Compound	Symmetry	Case	Theory	Remark	Result
GaN	-	As$_{N}$–As$_{N}$, global-minimum configuration found for each charge state	r²SCAN	not checked against measurements	trap level E$_{t}$ − E$_{v}$ (+2/+1) 0.56 eV; linear pressure coefficient of ε(+2/+1) − E$_{VBM}$ 5 meV/GPa; linear pressure coefficient of E$_{CBM}$ − ε(+2/+1) 31 meV/GPa
tetragonal PbTiO$_{3}$	P4mm	Sb$_{Pb}$	r²SCAN with HSE06 band edges	a charge may not be stable; the host's gap is unsure; this method missed its lab check	trap level E$_{t}$ − E$_{v}$ (+3/+1) 0.10 eV; trap depth E$_{c}$ − E$_{t}$ (+3/+1) 2.95 eV
gaseous B(vinyl)Cl2	-	name: dichloro(vinyl)borane	r²SCAN-D4//ωB97X-D3(BJ)	not checked against measurements	vertical IE 10.51 eV; adiabatic IP 9.87 eV; vertical electron affinity (VEA) 0.55 eV; EA_ad 0.89 eV; anion vertical electron detachment energy (VEDE) 1.05 eV
a-In–Ga–Zn–O with cation ratio In:Ga:Zn = 4:1:1	-	Zn atom (bonded to 3 O at 1.82 to 1.94 Å), sample 2, generated by quenching, no defect introduced	LAK on r²SCAN geometries	such values missed their lab check; a learned potential made the glass	nuclear quadrupole coupling constant C_Q of ⁶⁷Zn 57.5 MHz
hydrogen-free a-SiOC containing 9 at.% carbon (Si$_{42}$C$_{10}$O$_{64}$ cell)	-	one NH3 molecule, transition state at the bottleneck of one cell, in a ring of 14 Si, 2 C and 12 O atoms, centered 2.97 Å from the nearest atom of the unperturbed glass, shortest contact H–O 2.45 Å	r²SCAN+rVV10	the glass is a bond-switching model; for the intact gas, which may also react with the glass; a lower path may be missing	7th highest harmonic eigenfrequency of the guest with the glass immobilised 250 cm⁻¹; 8th highest harmonic eigenfrequency of the guest with the glass immobilised 160 cm⁻¹; 9th highest harmonic eigenfrequency of the guest with the glass immobilised 150 cm⁻¹; 10th highest harmonic eigenfrequency of the guest with the glass immobilised 90 cm⁻¹
homogeneous gas-phase protolytic reaction between MoO$_{2}$Br$_{2}$ and HI producing MoO$_{2}$BrI and HBr	-	-	transition-state theory with Eckart tunneling on ωB97M-V//ωB97X-D3(BJ)	this method missed its lab check on rates	log10(k$_{∞}$/k$_{coll}$) at 100 °C -13.0; log10(k$_{∞}$/k$_{coll}$) at 200 °C -11.0; log10(k$_{∞}$/k$_{coll}$) at 300 °C -9.8; log10(k$_{∞}$/k$_{coll}$) at 400 °C -8.8
aqueous-phase [WO$_{2}$(OH)$_{2}$(H$_{2}$O)$_{2}$]	-	distorted octahedral, S = 0	ωB97M-V/SMD//B3LYP-D4 with no outer waters	-	energy of the highest occupied molecular orbital -10.735 eV; orbital energy of the possibly diffuse LUMO 0.649 eV; continuum solvation free energy ΔG$_{solv}$ -199.1 kJ/mol; total dipole μ$_{tot}$ 15.81 D
aqueous Si–O bond cleavage by H2O, assisted by HF, in the low-k organosilicate model cluster Si(OSiH$_{3}$)$_{2}$(CH$_{3}$)-OSiH$_{3}$	-	adduct-free direct pathway, 1 M etchant, 3 added explicit waters	ωB97M-V/SMD//B3LYP-D4	this method missed its lab check	electronic energy of the pre-reaction complex with respect to the separated reactants -30.4 kJ/mol; electronic energy of the transition state relative to the separated reactants (Si-O forms, Si-O breaks and 5 H transfers) 40.4 kJ/mol; electronic energy of the product complex relative to the isolated reactants -22.4 kJ/mol
gaseous GeMe(NH2)3⁺	-	doublet, cation of: triamino(methyl)germane	ωB97X-D3(BJ)	-	distance between Ge and C 1.906 angstrom; shortest Ge–N bond length (central atom to ligand) 1.768 angstrom; longest Ge(center)–N(ligand) distance 1.877 angstrom; narrowest C–Ge–N angle 114 °; maximum C-Ge-N angle 119 °; θ$_{min}$(N–Ge–N) 84 °
Sc-doped rocksalt GaN with 8.33% of the cation sites substituted	-	0 GPa, Ga$_{44}$Sc$_{4}$N$_{48}$ quasirandom supercell, single configuration	GGA-PBEsol	-	lattice constant a 4.245 angstrom
reaction Rh(C2H4)2(Cp)* → Rh(cyclo[CCHCHCHCH])(C2H4)2* + H* on Rh(111)	-	-	harmonic transition-state theory on RPBE//rev-vdW-DF2	-	300 °C reverse rate constant per site at unit coverages, log10(k/s⁻¹) 0.3; log10 γ at 300 °C, γ = reaction probability per gas-surface collision -11.0
reduced-density amorphous InGaZnO$_{4}$ (ρ = 5.24 g cm⁻³)	-	Zn atom (bonded to 4 O at 1.90 to 2.08 Å), sample 7, generated by quenching, no defect introduced	r²SCAN	such values missed their lab check; a learned potential made the glass; the sign means little, as η is near 1	nuclear quadrupole coupling constant C_Q of ⁶⁷Zn -20.0 MHz; EFG asymmetry parameter η 0.90
amorphous In-Ga oxide (In:Ga = 2:1)	-	O atom (bonded to 4 In; 3.77 Å from the defect) at an O vacancy (charge +2; the missing O was bonded to 2 In and 1 Ga; nearest metals Ga at 1.8 Å, In at 2.5 Å, In at 2.6 Å, In at 2.9 Å and In at 3.4 Å)	HSE06 on r²SCAN geometries	such values missed their lab check; a learned potential made the glass; includes a lasting rearrangement of the glass	C_Q (e²qQ/h) of ¹⁷O 3.13 MHz
RuO$_{2}$	P4$_{2}$/mnm	-	rev-vdW-DF2	open d shells are described poorly without a U	maximum phonon frequency without non-analytical term correction (NAC) 697 cm⁻¹; zero-point energy 0.075 eV atom⁻¹; molar vibrational entropy at 298 K (per mole of formula units) 45.7 J/(mol K)
polar Pca2₁ HfO$_{2}$ containing Be on 3.12% of cation sites together with compensating O-site vacancies on 1.56% of O sites	-	(001) film, biaxial strain ε = 0%, one quasi-random cation arrangement in a Hf$_{31}$BeO$_{63}$ cell	GGA-PBEsol	not checked against measurements	lattice constant a 5.229 angstrom; b-axis lattice constant 5.033 angstrom; c-axis lattice parameter 5.033 angstrom
Cu(100) (clean surface)	-	ordered monolayer of the phosphonic acid C4H11O3P (R-PO(OH)2 → RPO3* + H2, R = butyl), packing density 3.94 molecules/nm², 1 per supercell	rev-vdW-DF2	not checked against measurements	reaction energy per molecule relative to the uncoated surface and gas-phase molecules (negative = favorable) -1.54 eV; monolayer formation energy per unit area from the uncoated surface and the gas (negative if favourable) -6.1 eV/nm²; surface work function prior to functionalisation 4.81 eV
Ni single atom on suspended monolayer h-BN containing a four-atom vacancy cluster (N + 3 nearest neighbours)	-	-	RPBE on r²SCAN+rVV10 geometries	the same calculation in r2SCAN+rVV10 missed its lab check	binding energy at the global-minimum site with respect to the free atom, positive if bound 5.07 eV; penetration transition-state energy vs. free atom -4.98 eV; relative energy of the deepest site (zero: adatom on pristine sheet) -4.64 eV; energy difference between the penetration transition state and an adatom on the pristine sheet, positive if the transition state is higher -4.55 eV
amorphous WO3 with 4.1 OH per nm² (a model of tungsten's native oxide)	-	reaction [C2H3O2]* + Ru(tmm)(CO)3 → [C2H3O2]Ru(tmm)(CO)2* + CO (Ru(tmm)(CO)3 = tricarbonyl(trimethylenemethane)ruthenium) at a full inhibitor layer of acetic acid (bound by AcOH + OH* → C2H3O2* + H2O; 3.4 per nm²), 1.46 nm² cell	optB88-vdW//r²SCAN+rVV10	not checked against measurements; an unconfirmed saddle; one patch of a glass that a learned potential made	TS energy relative to separated reactants 0.98 eV; transition-state energy relative to the adsorbed state 1.95 eV
silanol-terminated SiO$_{2}$(101) in the α-cristobalite structure, α$_{OH}$ = 4.9 OH/nm² (single silanols only)	-	reaction O-SiMe3* + N2O → O-SiMe2(OMe)* + N2 (oxidant's insertion; following O-H* + SiMe3(NMe2) → O-SiMe3* + HNMe2; the grafted Si is bonded to one O of the surface), slab model with a 1.63 nm² lateral cell	transition-state theory on ωB97M-V//r²SCAN+rVV10	not checked against measurements	log10 of the rate coefficient in s⁻¹ for crossing the barrier out of the adsorbed state at 300 °C -12.0; log10 of the rate coefficient in s⁻¹ for crossing the barrier out of the adsorbed state at 400 °C -8.5
a-In–Ga–Zn–O with cation ratio In:Ga:Zn = 4:2:3	-	O atom (bonded to 1 In, 1 Ga and 2 Zn; 3.08 Å from the defect) at interstitial H (charge -1; as a hydroxyl; nearest metals Ga at 2.4 Å, Zn at 2.6 Å, Zn at 2.8 Å, In at 2.9 Å and Ga at 3.0 Å)	LAK on r²SCAN geometries	such values missed their lab check; a learned potential made the glass; metals trap two of the electrons, and in HSE06 such forms are almost never as stable as charge +1; the sign means little, as η is near 1	C_Q (e²qQ/h) of ¹⁷O -2.01 MHz
non-crystalline HfO$_{2}$ with 6.7 surface OH groups per square nanometer	-	tetrakis(ethylmethylamido)hafnium adsorbed on a full inhibitor layer of (dimethylamino)trimethylsilane (bound by SiMe3(NMe2) + H* → SiC3H9* + C2H7N; 2.5 per nm²), at a gas pressure of 10 Pa, in a 1.19 nm² simulation cell	transition-state theory on r²SCAN+rVV10	not checked against measurements; one patch of a glass that a learned potential made; with estimated vibrations	log10(θ) at adsorption-desorption equilibrium for the intact molecule, 250 °C, reactions ignored -8.1
non-polar orthorhombic (Pbcn) HfO2 with Al on 12.5% of the cation sites and compensating vacancies on 3.12% of the O sites	-	stress-free, one quasi-random Hf28Al4O62 cell	GGA-PBEsol	not checked against measurements; a more distorted form of the stress-free polar phase is lower	ΔE vs. Pca2_1 17.0 meV per formula unit
polar orthorhombic (Pca21) Hf$_{0.5}$Zr$_{0.5}$O$_{2}$ with Ge on 6.25% of the cation sites	-	(001) film with ε$_{xx}$ = ε$_{yy}$ = -3% in the film plane, one Hf$_{15}$Zr$_{15}$Ge$_{2}$O$_{64}$ SQS supercell, homogeneous reversal, former spacer layers carrying the polarization afterwards and former polar layers acting as spacers	r²SCAN+rVV10	-	anion switching displacement relative to the cations (mean) 0.567 angstrom; path-averaged dynamical charge of the anion -2.02 e
the aqueous equilibrium [Sb(C4H4O6)(OH)(H2O)] ⇌ [Sb(C4H3O6)(OH)]⁻ + H2O + H⁺	-	ligand, in any protonation state: L-tartrate	DLPNO-CCSD(T)/CBS//B3LYP-D4 plus ωB97M-V/SMD solvation with no outer waters and a literature proton hydration energy	the same calculation in ωB97M-V/SMD missed its lab check; the method's mean absolute error on like measurements is 4.4 log units	pK_a at 25 °C 3.2
GaAs	F$\bar{4}$3m	C_As at the Ga core of the perfect 60° dislocation, Burgers vector 1/2⟨110⟩, line along ⟨110⟩, glide plane (111), core structure: glide set, with a 5/7 ring and a single period, one defect per 16.0 Å of line	r²SCAN	-	nearest-neighbour distance of C in the bulk, charge state -1 2.04 angstrom; Löwdin atomic charge on C in the bulk (q = -1) -0.75 e
Se-doped Janus 2H-MoSSe monolayer, Se on the Mo sublattice, free-standing	-	-	r²SCAN+rVV10 + SOC	such values missed their lab check	trap level E$_{t}$ − E$_{v}$ (-1/-2) 2.22 eV; trap depth E$_{c}$ − E$_{t}$ (-1/-2) -0.62 eV; ε(-1/-2) vs. vacuum -3.59 eV
reaction NH* → H* + N* on Sc/Si-terminated ScSi(010) (axes c < a < b)	-	-	optB88-vdW//rev-vdW-DF2	not checked against measurements; the program warned about an electronic state	ΔE$_{r}$ (each adsorbed species calculated separately) -0.02 eV
bare cubic TaN(100), distorted	-	F atom (bonded to Ta of the surface) of reacted HF (split into F (on Ta) and H (on Ta)), coverage 0.65 per nm²	r²SCAN on r²SCAN+rVV10 geometries	the thin slab distorts; the surface is metastable, as it has a lower form; other products may be lower	net Bader charge of the fluorine atom in the ground state -0.69 e; Bader charge on core-ionised F, counting the hole's positive charge 0.00 e; increase in the adsorbate's Bader electron population with the core hole (an overestimate of the charge transfer) 0.31
elementary step *RhCl(PF3)2 + *H → *Rh(PF3)2 + *HCl on the Si-terminated RhSi(011) surface (MnP structure, b < a < c)	-	-	r²SCAN+rVV10//rev-vdW-DF2	this method puts whole depositions too far uphill	ΔE$_{r}$ (each adsorbed species calculated separately) 0.88 eV
hydroxylated monoclinic ZrO2(-111), with 4.5 bridging OH per nm²	-	reaction O-H* + HfCl4 → O-HfCl3* + HCl at a full inhibitor layer of (dimethylamino)trimethylsilane (bound by SiMe3(NMe2) + H* → SiC3H9* + C2H7N; 3.0 per nm²), 1.33 nm² cell, gas at 10 Pa	transition-state theory on optB88-vdW//r²SCAN+rVV10	not checked against measurements; a higher saddle may lie on the way; from a constrained structure, not a true saddle; the true top may be higher; with estimated vibrations	base-10 logarithm of the unimolecular rate constant from the adsorbed state in s⁻¹ at 250 °C -0.4
O-precovered Ru(0001) (0.25 ML, hcp sites, 2×2)	-	surface O atom (bonded to H and 2 Ru; 0.5 Å above the adsorbate-free surface's top heavy atom) beside the adsorbed product of the step H2S → SH* + H* (H2S dissociates at a bond to H), adsorbate coverage of 0.99 per nm²	r²SCAN on r²SCAN+rVV10 geometries	the product may have lower forms	net Bader charge of the oxygen atom in the ground state -1.11 e; Bader charge on core-ionised O, counting the hole's positive charge -0.81 e
V–Pt pair (neutral atoms, isolated)	-	lowest state found, E(AB) − E(A) − E(B)	scalar-relativistic CCSD(T)	not checked against measurements	interatomic potential energy U(r) at r = 0.8 Å 403.3 eV; interatomic potential energy U(r) at r = 0.9 Å 237.3 eV